Computed values

Task: estimate the PBE result for the cubic Fe(001) surface in Fm$\bar{3}$m (film thickness 3.4 Å).
Answer: net moment 2.64 μB/atom